First-principles data

r²SCAN gives GaN (wurtzite), Mg content 16.7% and Si content 16.7% of cation sites ((0001) layer, +2% biaxial strain, one quasi-random Ga32Mg8Si8N48 structure, lowest polarization-inversion path found with no constraint on the path, 48 formula units) (remark: not checked against measurements) a ferroelectric switching barrier of 90.4 meV per formula unit.
r2SCAN+rVV10 predicts that polar orthorhombic (Pca21) HfO2 with Ti on 12.5% of the cation sites ((001) thin film, in-plane biaxial strain +2%, one Hf28Ti4O64 quasirandom supercell, homogeneous ferroelectric switching along the Pbcm path in which O²⁻ penetrates the cation planes) (remark: not checked against measurements) has a ferroelectric switching barrier of 158.5 meV per formula unit, an energy offset of the reversed-polarization state from the starting state, without dopant migration of 0.3 meV per formula unit and a spontaneous polarization Ps (half the switched charge along c) of 79.2 μC/cm2.
LDA predicts that polar orthorhombic (Pca21) HfO2 with Al on 6.25% of the cation sites and Ta on 6.25% of the cation sites ((001) film at 0% biaxial strain, one quasi-random Hf28Al2Ta2O64 cell, uniform polarization reversal through the tetragonal structure) (remark: not checked against measurements; the tetragonal structure is distorted) has a ferroelectric switching barrier of 60.2 meV per formula unit, an energy offset of the reversed-polarization state from the starting state, without dopant migration of 2.4 meV per formula unit and a spontaneous polarization Ps (half the switched charge along c) of 52.8 μC/cm2.
PBEsol gives Pca2₁ HfO2 with Sc on 6.25% and Mo on 3.12% of the cation sites (no applied stress, one quasirandom Hf29Sc2MoO64 supercell, single-domain homogeneous reversal, Pbcm-mediated, O crossing from one side of the cation planes to the other) (remark: not checked against measurements) a ferroelectric switching barrier of 162.8 meV per formula unit, an energy offset of the reversed-polarization state from the starting state, without dopant migration of 2.0 meV per formula unit and a spontaneous polarization Ps (half the switched charge along c) of 68.3 μC/cm2.
PBEsol predicts that polar orthorhombic (Pca21) Hf0.5Zr0.5O2 with Sr on 3.12% of the cation sites and compensating vacancies on 1.56% of the O sites ((001) layer, -1% biaxial strain, one quasi-random Zr16Hf15SrO63 structure, lowest polarization-inversion path found with no constraint on the path, 32 formula units) (remark: not checked against measurements) has a ferroelectric switching barrier of 29.3 meV per formula unit.
r²SCAN gives Pca2₁ ZrO2 with La on 6.25% and Ta on 6.25% of the cation sites ((001) layer, +2% biaxial strain, one quasi-random Zr28La2Ta2O64 structure, lowest polarization-inversion path found with no constraint on the path, 32 formula units) (remark: not checked against measurements; the path passes a structure below both polar states; its saddle is one of uniform reversal) a ferroelectric switching barrier of 0.2 meV per formula unit.
HSE06 on r2SCAN+rVV10 geometries gives AlN (wurtzite), Ga content 8.33% and La content 8.33% of cation sites (zero external stress, single Al40Ga4La4N48 SQS cell, lowest-lying free (unconstrained) switching path found, 48-f.u. cell) (remark: not checked against measurements) a ferroelectric switching barrier of 63.2 meV per formula unit.
LDA predicts that polar orthorhombic (Pca21) ZrO2 with Ce on 12.5% of the cation sites (biaxially strained (0%) (111) film, single Zr28Ce4O64 SQS, coherent polarization reversal through the tetragonal structure) (remark: not checked against measurements) has a ferroelectric switching barrier of 18.9 meV per formula unit, an energy offset of the reversed-polarization state from the starting state, without dopant migration of 3.2 meV per formula unit and a spontaneous polarization Ps (half the switched charge along c) of 49.2 μC/cm2.
HSE06 on r2SCAN+rVV10 geometries predicts that AlN (wurtzite), Mg content 6.25% and W content 2.08% of cation sites (stress-free, single Al44Mg3WN48 special quasirandom structure, collective polarization reversal through the hexagonal-BN-like intermediate) (remark: not checked against measurements) has a ferroelectric switching barrier of 177.4 meV per formula unit.
LDA predicts that polar orthorhombic (Pca21) ZrO2 with Y on 12.5% of the cation sites and compensating vacancies on 3.12% of the O sites ((001) film at +2% biaxial strain, one quasi-random Zr28Y4O62 cell, lowest unconstrained path found for polarization reversal in 32 formula units) (remark: not checked against measurements; a more distorted form of the stress-free polar phase is lower) has a ferroelectric switching barrier of 19.7 meV per formula unit.
r²SCAN predicts that AlN (wurtzite), Mg content 25% and Ge content 25% of cation sites (zero external stress, single Al24Mg12Ge12N48 SQS cell, lowest-lying free (unconstrained) switching path found, 48-f.u. cell) (remark: not checked against measurements) has a ferroelectric switching barrier of 90.2 meV per formula unit.
HSE06 on r2SCAN+rVV10 geometries predicts that polar orthorhombic (Pca21) Hf0.25Zr0.75O2 with Si on 3.12% of the cation sites (no applied stress, one quasirandom Zr24Hf7SiO64 supercell, single-domain homogeneous reversal, Pbcm-mediated, O crossing from one side of the cation planes to the other) (remark: not checked against measurements) has a ferroelectric switching barrier of 180.9 meV per formula unit.
PBEsol predicts that GaN (wurtzite), Ca content 16.7% and Zr content 16.7% of cation sites (ε = -2% (biaxial), (0001) film, Ga32Ca8Zr8N48 SQS supercell, collective wurtzite-to-wurtzite inversion via the layered-hexagonal geometry) (remark: not checked against measurements) has a ferroelectric switching barrier of 384.5 meV per formula unit, an energy offset of the reversed-polarization state from the starting state, without dopant migration of -1.8 meV per formula unit and a spontaneous polarization Ps (half the switched charge along c) of 123.3 μC/cm2.
r²SCAN gives wurtzite GaN with Ca on 16.7% of the cation sites and Nb on 8.33% of the cation sites (stress-free, one quasi-random Ga36Ca8Nb4N48 cell, uniform polarization reversal through the layered hexagonal structure) (remark: not checked against measurements) a ferroelectric switching barrier of 331.1 meV per formula unit, an energy offset of the reversed-polarization state from the starting state, without dopant migration of 16.7 meV per formula unit and a spontaneous polarization Ps (half the switched charge along c) of 122.4 μC/cm2.
HSE06 on r2SCAN+rVV10 geometries gives polar orthorhombic (Pca21) ZrO2 with Ca on 3.12% of the cation sites, compensating vacancies on 1.56% of the O sites and uncompensated vacancies on 3.12% of the O sites (stress-free, one quasi-random Zr31CaO61 cell, uniform polarization reversal with oxygen crossing the cation planes, through Pbcm) (remark: not checked against measurements) a ferroelectric switching barrier of 161.5 meV per formula unit.
PBEsol gives polar orthorhombic (Pca21) ZrO2 with Mg on 3.12% of the cation sites and Mo on 3.12% of the cation sites (stress-free, one quasi-random Zr30MgMoO64 cell, uniform polarization reversal with the polar and spacer layers swapping roles) (remark: not checked against measurements; another path to the same state is lower) a ferroelectric switching barrier of 86.3 meV per formula unit.
r2SCAN+rVV10 gives polar orthorhombic (Pca21) ZrO2 with N on 3.12% of the anion sites and F on 3.12% of the anion sites (stress-free, Zr32O60N2F2 cell, uniform polarization reversal with the polar and spacer layers swapping roles) (remark: not checked against measurements) a ferroelectric switching barrier of 66.6 meV per formula unit, an energy offset of the reversed-polarization state from the starting state, without dopant migration of 48.3 meV per formula unit and a spontaneous polarization Ps (half the switched charge along c) of 51.3 μC/cm2.
LDA predicts that Pca2₁ ZrO2 with Al on 6.25% and W on 3.12% of the cation sites (no applied stress, one quasirandom Zr29Al2WO64 supercell, single-domain homogeneous reversal, Pbcm-mediated, O crossing from one side of the cation planes to the other) (remark: not checked against measurements) has a ferroelectric switching barrier of 128.8 meV per formula unit, an energy offset of the reversed-polarization state from the starting state, without dopant migration of 10.2 meV per formula unit and a spontaneous polarization Ps (half the switched charge along c) of 73.0 μC/cm2.
r2SCAN+rVV10 gives wurtzite GaN with In on 8.33% of the cation sites ((0001) film at -2% biaxial strain, one quasi-random Ga44In4N48 cell, uniform polarization reversal through the layered hexagonal structure) (remark: not checked against measurements) a ferroelectric switching barrier of 666.5 meV per formula unit, an energy offset of the reversed-polarization state from the starting state, without dopant migration of 0.0 meV per formula unit and a spontaneous polarization Ps (half the switched charge along c) of 139.9 μC/cm2.
PBEsol gives polar orthorhombic (Pca21) ZrO2 with Sc on 12.5% of the cation sites and compensating vacancies on 3.12% of the O sites ((001) layer, 0% biaxial strain, one quasi-random Zr28Sc4O62 structure, lowest polarization-inversion path found with no constraint on the path, 32 formula units) (remark: not checked against measurements) a ferroelectric switching barrier of 10.4 meV per formula unit.
PBEsol gives polar orthorhombic (Pca21) Hf0.75Zr0.25O2 with Mg on 3.12% of the cation sites and compensating vacancies on 1.56% of the O sites (zero external stress, single Hf23Zr8MgO63 SQS cell, lowest-lying free (unconstrained) switching path found, 32-f.u. cell) (remark: not checked against measurements) a ferroelectric switching barrier of 52.2 meV per formula unit.
LDA gives wurtzite AlN with Mg on 16.7% of the cation sites and Hf on 16.7% of the cation sites ((0001) film at -1% biaxial strain, one quasi-random Al32Mg8Hf8N48 cell, uniform polarization reversal through the layered hexagonal structure) (remark: not checked against measurements) a ferroelectric switching barrier of 291.7 meV per formula unit, an energy offset of the reversed-polarization state from the starting state, without dopant migration of -6.4 meV per formula unit and a spontaneous polarization Ps (half the switched charge along c) of 123.1 μC/cm2.
PBEsol gives polar orthorhombic (Pca21) HfO2 with Mg on 3.12% of the cation sites and compensating vacancies on 1.56% of the O sites ((001) layer, +2% biaxial strain, one quasi-random Hf31MgO63 structure, lowest polarization-inversion path found with no constraint on the path, 32 formula units) (remark: not checked against measurements; the path passes a structure below both polar states; its saddle is one of uniform reversal) a ferroelectric switching barrier of 16.1 meV per formula unit.
PBEsol predicts that polar orthorhombic (Pca21) ZrO2 with Mg on 3.12% of the cation sites and Nb on 6.25% of the cation sites (stress-free, one quasi-random Zr29Nb2MgO64 cell, lowest unconstrained path found for polarization reversal in 32 formula units) (remark: not checked against measurements) has a ferroelectric switching barrier of 31.5 meV per formula unit.
HSE06 on r2SCAN+rVV10 geometries predicts that ZnO (wurtzite), Na content 25% and Al content 25% of cation sites (stress-free, single Zn24Na12Al12O48 special quasirandom structure, collective polarization reversal through the hexagonal-BN-like intermediate) (remark: not checked against measurements) has a ferroelectric switching barrier of 74.0 meV per formula unit.
r²SCAN predicts that Pca2₁ ZrO2 with Ba on 3.12% and Nb on 6.25% of the cation sites (stress-free cell, one SQS of composition Zr29Nb2BaO64, uniform +P to -P reversal, polar ↔ spacer layers) (remark: not checked against measurements) has a ferroelectric switching barrier of 31.0 meV per formula unit, an energy offset of the reversed-polarization state from the starting state, without dopant migration of -1.3 meV per formula unit and a spontaneous polarization Ps (half the switched charge along c) of 50.8 μC/cm2.
PBEsol gives polar orthorhombic (Pca21) Hf0.25Zr0.75O2 with Mg on 3.12% of the cation sites and compensating vacancies on 1.56% of the O sites (zero stress, one Zr24Hf7MgO63 SQS supercell, coherent switching path through the t-phase) (remark: not checked against measurements) a ferroelectric switching barrier of 36.2 meV per formula unit, an energy offset of the reversed-polarization state from the starting state, without dopant migration of 8.7 meV per formula unit and a spontaneous polarization Ps (half the switched charge along c) of 50.1 μC/cm2.
LDA predicts that polar orthorhombic (Pca21) Hf0.25Zr0.75O2 with Sr on 3.12% of the cation sites and compensating vacancies on 1.56% of the O sites (stress-free, one quasi-random Zr24Hf7SrO63 cell, uniform polarization reversal through the tetragonal structure) (remark: not checked against measurements) has a ferroelectric switching barrier of 39.5 meV per formula unit, an energy offset of the reversed-polarization state from the starting state, without dopant migration of 25.7 meV per formula unit and a spontaneous polarization Ps (half the switched charge along c) of 50.7 μC/cm2.
r2SCAN+rVV10 gives polar orthorhombic (Pca21) Hf0.5Zr0.5O2 with Sr on 6.25% of the cation sites and compensating vacancies on 3.12% of the O sites ((111) layer, +2% biaxial strain, one quasi-random Hf15Zr15Sr2O62 structure, lowest polarization-inversion path found with no constraint on the path, 32 formula units) (remark: not checked against measurements) a ferroelectric switching barrier of 27.1 meV per formula unit.
PBEsol gives GaN (wurtzite), Sr content 16.7% and Sn content 16.7% of cation sites (stress-free, single Ga32Sr8Sn8N48 special quasirandom structure, collective polarization reversal through the hexagonal-BN-like intermediate) (remark: not checked against measurements) a ferroelectric switching barrier of 336.7 meV per formula unit, an energy offset of the reversed-polarization state from the starting state, without dopant migration of -7.0 meV per formula unit and a spontaneous polarization Ps (half the switched charge along c) of 117.0 μC/cm2.
r2SCAN+rVV10 predicts that polar orthorhombic (Pca21) Hf0.5Zr0.5O2 with Ca on 6.25% of the cation sites and compensating vacancies on 3.12% of the O sites ((001) film at -2% biaxial strain, one quasi-random Hf15Zr15Ca2O62 cell, uniform polarization reversal with oxygen crossing the cation planes, through Pbcm) (remark: not checked against measurements) has a ferroelectric switching barrier of 124.1 meV per formula unit, an energy offset of the reversed-polarization state from the starting state, without dopant migration of 1.4 meV per formula unit and a spontaneous polarization Ps (half the switched charge along c) of 63.7 μC/cm2.
r²SCAN predicts that polar orthorhombic (Pca21) ZrO2 with Lu on 6.25% of the cation sites and compensating vacancies on 1.56% of the O sites ((111) film at +2% biaxial strain, one quasi-random Zr30Lu2O63 cell, lowest unconstrained path found for polarization reversal in 32 formula units) (remark: not checked against measurements) has a ferroelectric switching barrier of 11.0 meV per formula unit.